Simulation summary

Q: What does r2SCAN on r2SCAN+rVV10 geometries give for a surface Al atom (bonded to 3 F, and to Cl of the adsorbate; 0.4 Å above the adsorbate-free surface's top heavy atom) beside reacted HfCl4 (split into Cl3Hf (on F) and Cl (on Al)) on fluorinated α-Al2O3(1-102) slab with 8.2 terminal plus 8.2 bridging F/nm² (coverage 0.82 per nm²) (remark: the surface is metastable, as it has a lower form; other products may be lower)?
A: The net Bader charge of the aluminum atom in the ground state is 2.48 e and the QTAIM charge of Al in the presence of the core hole, including the hole's charge is 2.89 e.